At the r2SCAN meta-GGA level, Mn at the [-111] Σ13 (431) symmetric tilt grain boundary in fcc Cu (area per solute atom of 0.98 nm²) (remark: only its sign was checked against measurements) shows a Rice-Wang change in the work of separation per solute atom (negative if embrittling) (solute at its most stable site on either fracture surface) of 0.24 eV and a change in the work of separation per area (solute at its most stable site on either fracture surface) of 0.04 J/m².
According to r2SCAN meta-GGA, P at the (11-21)[1-100] symmetric tilt grain boundary of hcp Ru (area per solute atom of 0.84 nm²) (remark: only its sign was checked against measurements; the host has moments that may be an artifact) has a Rice-Wang change in the work of separation per solute atom (negative if embrittling) (solute at its most stable site on either fracture surface) of -2.23 eV and a change in the work of separation per area (solute at its most stable site on either fracture surface) of -0.43 J/m².
At the RPBE level, F at the Mo/TiN coincidence phase boundary, (110) plane of Mo against the Ti-terminated (111) plane of TiN (one solute atom per 0.98 nm², with TiN strained 0.2% and -2.7% to fit a 14:13 surface-cell match at 0.8° rotation) (remark: the same calculation in r2SCAN missed its lab check; an idealized interface, with no sites tried inside the TiN) shows a Rice-Wang change in the work of separation per solute atom (negative if embrittling) (solute on the TiN fracture surface) of -3.78 eV.
According to RPBE, O at the coincidence interface of Rh(111) with Ti(0001) (one solute atom per 1.00 nm², matched at 16:13 surface cells, rotated by 13.9°, Ti strained by 1.6% and 1.6%) (remark: the same calculation in r2SCAN missed its lab check; an idealized interface, with no sites tried inside the Ti; a lower structure may exist; the conductor would break within itself first) has a Rice-Wang change in the work of separation per solute atom (negative if embrittling) (solute on the Rh fracture surface) of 2.21 eV.
At the r2SCAN meta-GGA level, interstitial B at the metastable form of the coincidence interface of Si-terminated NiSi2(111) with O-terminated α-quartz SiO2(0001) (one solute atom per 0.88 nm², matched at 7:4 surface cells, rotated by 19.1°, SiO2 strained by 2.4% and 2.4%) (remark: this method missed its lab check; an idealized interface, with no sites tried inside the SiO2; the partner has distorted; the clean interface may be only metastable; the conductor would break within itself first; the fracture surfaces are metastable; the bare oxygen-rich face may have a lower form) shows a Rice-Wang change in the work of separation per solute atom (negative if embrittling) (solute on the NiSi2 fracture surface) of -0.21 eV and a change in the work of separation per area (solute on the NiSi2 fracture surface) of -0.04 J/m².
At the DFT (PBEsol) level, interstitial H at a Σ9 (221)[1-10] symmetric tilt grain boundary in CsCl-prototype RuAl (area per solute atom of 0.80 nm²) (remark: not checked against measurements) shows a Rice-Wang change in the work of separation per solute atom (negative if embrittling) (solute at its most stable site on either fracture surface) of -0.63 eV.
At the DFT (PBEsol) level, arsenic substituting for silicon at the Σ3 (112)[1-10] symmetric tilt grain boundary in fluorite CoSi2 (area per solute atom of 1.04 nm²) (remark: not checked against measurements; the fracture surfaces are metastable) shows a Rice-Wang change in the work of separation per solute atom (negative if embrittling) (solute at its most stable site on either fracture surface) of -1.12 eV.
At the RPBE level, Sb substituting for Si at the coincidence interface of tetragonal MoSi2(110) with Ti-terminated TiN(111) (one solute atom per 0.71 nm², matched at 4:9 surface cells, rotated by 0.1°, TiN strained by 0.9% and 0.6%) (remark: the same calculation in r2SCAN missed its lab check; an idealized interface, with no sites tried inside the TiN; the conductor would break within itself first) shows a Rice-Wang change in the work of separation per solute atom (negative if embrittling) (solute on the MoSi2 fracture surface) of -1.97 eV.
At the r2SCAN meta-GGA level, phosphorus at the coincidence-lattice interface of rhodium (111) with the nitrogen-terminated (111) face of TiN (one solute atom per 1.00 nm², with TiN strained -0.4% and -0.4% to fit a 16:13 surface-cell match at 13.9° rotation) (remark: this method missed its lab check; an idealized interface, with no sites tried inside the TiN; the host has moments that may be an artifact) shows a Rice-Wang change in the work of separation per solute atom (negative if embrittling) (solute on the Rh fracture surface) of -0.88 eV and a change in the work of separation per area (solute on the Rh fracture surface) of -0.14 J/m².
According to DFT (PBEsol), the Si-terminated CoSi2(111)/Ti(0001) coincidence interface containing interstitial O (0.86 nm² of interface per solute atom, supercell with 7:12 surface cells, rotation angle 10.9°, in-plane strains in Ti of -2.2% and -2.2%) (remark: the same calculation in r2SCAN missed its lab check; an idealized interface, with no sites tried inside the Ti; the partner has distorted; the fracture surfaces are metastable; the interface was relaxed in a higher electronic state; the conductor would break within itself first) has a Rice-Wang change in the work of separation per solute atom (negative if embrittling) (solute on the CoSi2 fracture surface) of 3.27 eV.
According to DFT (PBEsol), Zn at the Σ5 (001) twist grain boundary in bcc Mo (area per solute atom of 0.99 nm²) (remark: only its sign in r2SCAN was checked against measurements) has a Rice-Wang change in the work of separation per solute atom (negative if embrittling) (solute at its most stable site on either fracture surface) of -1.27 eV.
At the DFT (PBEsol) level, Cl at the coincidence interface of Cu(111) with Ta-terminated WC-type TaN(0001) (one solute atom per 0.66 nm², matched at 4:3 surface cells, rotated by 30°, TaN strained by -0.6% and -0.6%) (remark: the same calculation in r2SCAN missed its lab check; an idealized interface, with no sites tried inside the TaN; the conductor would break within itself first) shows a Rice-Wang change in the work of separation per solute atom (negative if embrittling) (solute on the Cu fracture surface) of -3.08 eV.
According to r2SCAN meta-GGA, Cl-doped Σ7 (321)[-111] symmetric tilt grain boundary in fcc Ir (area per solute atom of 0.83 nm²) (remark: only its sign was checked against measurements) has a Rice-Wang change in the work of separation per solute atom (negative if embrittling) (solute left where the cleavage finds it) of -3.74 eV and a change in the work of separation per area (solute left where the cleavage finds it) of -0.72 J/m².
At the DFT (PBEsol) level, Mn at the Mo(110)/TaN(0001) coincidence interface with Ta-terminated WC-type TaN (one solute atom per 1.05 nm², with TaN strained 1.4% and -0.7% to fit a 15:14 surface-cell match at 0.4° rotation) (remark: the same calculation in r2SCAN missed its lab check; an idealized interface, with no sites tried inside the TaN) shows a Rice-Wang change in the work of separation per solute atom (negative if embrittling) (solute on the Mo fracture surface) of -0.20 eV.
According to RPBE, chlorine substituted for aluminum at the (112)[1-10] symmetrical tilt grain boundary in theta-CuAl2 (area per solute atom of 0.83 nm²) (remark: not checked against measurements; the fracture surfaces are metastable) has a Rice-Wang change in the work of separation per solute atom (negative if embrittling) (solute at its most stable site on either fracture surface) of -2.86 eV.
At the RPBE level, Cl solute at the Σ5(210)[001] STGB in fcc Rh (area per solute atom of 0.81 nm²) (remark: only its sign in r2SCAN was checked against measurements) shows a Rice-Wang change in the work of separation per solute atom (negative if embrittling) (solute left where the cleavage finds it) of -3.36 eV.
According to DFT (PBEsol), Cl substituting for Si at the coincidence interface of C54 TiSi2(001) with Ti-terminated TiN(111) (a single solute atom per 1.38 nm², 7:19 in-plane cell ratio, misoriented by 4.2°, TiN strained -3.1%/-3.6%, shortest axis taken as a and longest as c) (remark: the same calculation in r2SCAN missed its lab check; an idealized interface, with no sites tried inside the TiN; the host has moments that may be an artifact; the interface was relaxed in a higher electronic state; the fracture surfaces are metastable; the conductor would break within itself first) has a Rice-Wang change in the work of separation per solute atom (negative if embrittling) (solute on the TiSi2 fracture surface) of -0.72 eV.
According to DFT (PBEsol), vanadium at the coincidence-lattice interface of copper (111) with the (0001) face of β-phase Si3N4 (one solute atom per 0.50 nm², with Si3N4 strained -0.3% and -0.3% to fit a 9:1 surface-cell match at 0° rotation) (remark: the same calculation in r2SCAN missed its lab check; an idealized interface, with no sites tried inside the Si3N4; the fracture surfaces are metastable; the conductor would break within itself first; includes a transfer of charge that parted faces wouldn't have) has a Rice-Wang change in the work of separation per solute atom (negative if embrittling) (solute on the Si3N4 fracture surface) of -0.72 eV.
At the rev-vdW-DF2 level, S at the coincidence interface of Cu(111) with two sheets of graphene (one solute atom per 0.66 nm², matched at 12:13 surface cells, rotated by 16.1°, graphene strained by -1.5% and -1.5%) (remark: the same calculation in r2SCAN missed its lab check; an idealized interface, with no sites tried inside the graphene) shows a Rice-Wang change in the work of separation per solute atom (negative if embrittling) (solute on the Cu fracture surface) of -0.57 eV.
At the r2SCAN meta-GGA level, S substituting for Ni at the (110) twin boundary in MnP-type NiSi (one solute atom per 0.68 nm²) (remark: not checked against measurements; the fracture surfaces are metastable) shows a Rice-Wang change in the work of separation per solute atom (negative if embrittling) (solute at its most stable site on either fracture surface) of -4.33 eV, a change in the work of separation per area (solute at its most stable site on either fracture surface) of -1.02 J/m² and a free-surface segregation energy from a substitutional site in bulk NiSi (negative if bound) (solute at its most stable site on either fracture surface) of -4.92 eV.
At the DFT (PBEsol) level, Cl_Ni at the Σ5 (210)[001] STGB of CsCl-type NiAl (area per solute atom of 0.73 nm²) (remark: not checked against measurements; a lower, rearranged form isn't counted) shows a Rice-Wang change in the work of separation per solute atom (negative if embrittling) (solute left where the cleavage finds it) of -3.51 eV.
At the DFT (PBEsol) level, Si-site S at the commensurate WSi2(110)/TaN(0001) heterointerface, with tetragonal WSi2 and Ta-terminated TaN of WC type (one solute atom per 0.71 nm², with TaN strained 3.1% and 2.3% to fit a 4:9 surface-cell match at 0.2° rotation) (remark: the same calculation in r2SCAN missed its lab check; an idealized interface, with no sites tried inside the TaN; the conductor would break within itself first) shows a Rice-Wang change in the work of separation per solute atom (negative if embrittling) (solute on the WSi2 fracture surface) of -1.27 eV.
According to RPBE, Cl at the coincidence boundary between Cu (111) and Ti (0001) (0.66 nm² of interface per solute atom, supercell with 4:3 surface cells, rotation angle 30°, in-plane strains in Ti of -0.6% and -0.6%) (remark: the same calculation in r2SCAN missed its lab check; an idealized interface, with no sites tried inside the Ti; a lower, rearranged form isn't counted; the conductor would break within itself first) has a Rice-Wang change in the work of separation per solute atom (negative if embrittling) (solute on the Cu fracture surface) of -2.14 eV.
According to r2SCAN meta-GGA, tin at the coincidence-lattice interface of rhodium (111) with the aluminum-terminated (0001) face of α-phase Al2O3 (one solute atom per 0.75 nm², with Al2O3 strained -2.2% and -2.2% to fit a 3:1 surface-cell match at 30° rotation) (remark: this method missed its lab check; an idealized interface, with no sites tried inside the Al2O3; the cell's two interfaces act on each other across the thin layer; a lower structure may exist; a lower, rearranged form isn't counted; the host has moments that may be an artifact) has a Rice-Wang change in the work of separation per solute atom (negative if embrittling) (solute on the Rh fracture surface) of -1.08 eV and a change in the work of separation per area (solute on the Rh fracture surface) of -0.23 J/m².
At the RPBE level, gold at the coincidence-lattice interface of copper (111) with the nitrogen-terminated (111) face of TiN (one solute atom per 0.66 nm², with TiN strained -2.4% and -2.4% to fit a 4:3 surface-cell match at 30° rotation) (remark: the same calculation in r2SCAN missed its lab check; an idealized interface, with no sites tried inside the TiN) shows a Rice-Wang change in the work of separation per solute atom (negative if embrittling) (solute on the TiN fracture surface) of 1.35 eV.
According to DFT (PBEsol), interstitial F at the (112)[1-10] symmetric tilt grain boundary in C11b WSi2 (one solute atom per 0.82 nm²) (remark: not checked against measurements) has a Rice-Wang change in the work of separation per solute atom (negative if embrittling) (solute at its most stable site on either fracture surface) of -3.15 eV.
According to r2SCAN meta-GGA, the coherent Ir(111)/Ru(0001) interface doped with Cl (0.77 nm² of interface per solute atom, supercell with 1:1 surface cells, rotation angle 0°, in-plane strains in Ru of 0.5% and 0.5%) (remark: this method missed its lab check; an idealized interface, with no sites tried inside the Ru; the conductor would break within itself first) has a Rice-Wang change in the work of separation per solute atom (negative if embrittling) (solute on the Ir fracture surface) of -5.57 eV and a change in the work of separation per area (solute on the Ir fracture surface) of -1.16 J/m².
At the RPBE level, sulfur segregated at the Cu(111)∥Al-terminated wz-AlN(0001) coincidence interface (one solute atom per 0.72 nm², with AlN strained -2.2% and -2.2% to fit a 13:9 surface-cell match at 13.9° rotation) (remark: the same calculation in r2SCAN missed its lab check; an idealized interface, with no sites tried inside the AlN; the conductor would break within itself first; includes a transfer of charge that parted faces wouldn't have) shows a Rice-Wang change in the work of separation per solute atom (negative if embrittling) (solute on the AlN fracture surface) of -3.34 eV.
According to r2SCAN meta-GGA, As substituting for Si at the coincidence interface of tetragonal MoSi2(110) with Si-terminated 3C-SiC(111) (one solute atom per 0.71 nm², with SiC strained -2% and -2.3% to fit a 4:9 surface-cell match at 0.1° rotation) (remark: this method missed its lab check; an idealized interface, with no sites tried inside the SiC; includes a transfer of charge that parted faces wouldn't have) has a Rice-Wang change in the work of separation per solute atom (negative if embrittling) (solute on the SiC fracture surface) of -1.41 eV and a change in the work of separation per area (solute on the SiC fracture surface) of -0.32 J/m².
According to DFT (PBEsol), interstitial C at the metastable form of the coincidence interface of IrAl(110) with O-terminated α-quartz SiO2(0001) (one solute atom per 1.27 nm², matched at 10:6 surface cells, rotated by 0°, SiO2 strained by 1.4% and -0.6%) (remark: the same calculation in r2SCAN missed its lab check; an idealized interface, with no sites tried inside the SiO2; the partner has distorted; the clean interface may be only metastable; the conductor would break within itself first; the fracture surfaces are metastable; the bare oxygen-rich face may have a lower form) has a Rice-Wang change in the work of separation per solute atom (negative if embrittling) (solute on the IrAl fracture surface) of 0.03 eV.
According to r2SCAN meta-GGA, interstitial H at the coincidence interface of B20 CoSi(001) with Ti(0001) (1.15 nm² of interface per solute atom, supercell with 6:15 surface cells, rotation angle 0°, in-plane strains in Ti of 3.4% and -0.5%) (remark: this method missed its lab check; an idealized interface, with no sites tried inside the Ti; the partner has distorted; the host has moments that may be an artifact; the interface was relaxed in a higher electronic state; the conductor would break within itself first) has a Rice-Wang change in the work of separation per solute atom (negative if embrittling) (solute on the CoSi fracture surface) of 0.38 eV and a change in the work of separation per area (solute on the CoSi fracture surface) of 0.05 J/m².
According to r2SCAN meta-GGA, H at the coincidence interface of Ru(0001) with bcc Ta(110) (one solute atom per 0.76 nm², matched at 6:5 surface cells, rotated by 19.5°, Ta strained by 0.2% and -1.8%) (remark: this method missed its lab check; an idealized interface, with no sites tried inside the Ta; the conductor would break within itself first) has a Rice-Wang change in the work of separation per solute atom (negative if embrittling) (solute on the Ta fracture surface) of -0.75 eV and a change in the work of separation per area (solute on the Ta fracture surface) of -0.16 J/m².